Calculated properties

Q: What does PBEsol+D3(BJ) give for Pb substituting for Sb (Pb_{Sb}) in SbI4 [Imma] (substituted fraction x = 1/6) (remark: doubtful: it includes the strain energy of another functional's geometry)?
A: The substitution energy is -0.34 eV.

Task: estimate the PET-OMAD-S+D3(BJ) (machine-learned potential) result for As substituting for Se (As_{Se}) (site 1 of 2) in SnSSe [P3m1] (substituted fraction x = 1/8).
Answer: substitution energy 1.47 eV

Q: What does vdW-DF give for Y substituting for Ca (next to 1 Ca, 12 Mg and 3 Sr) in SrCa3Mg8 [P3m1] (1 in 9)?
A: The substitution energy is 0.27 eV.

Task: estimate the optB88-vdW result for Ti substituting for Ga (Ti_{Ga}) (site 1 of 4) in InGa4AlP6 [P3m1] (substituted fraction x = 1/12) (remark: doubtful: it includes the strain energy of another functional's geometry).
Answer: substitution energy 0.07 eV